When the (11-20) surface of Y<sub>3</sub>C in R-3m, #166 (8.9 Å film) is calculated with r²SCAN, the DOS within ~0.2 eV of E<sub>F</sub> is 0.995 states/eV per atom. We ran PBEsol on the (100) surface of Pd<sub>2</sub>Si in P4/nmm, #129 (7.4 Å film) and found that its DOS within ~0.2 eV of E<sub>F</sub> is 0.344 states/eV per atom.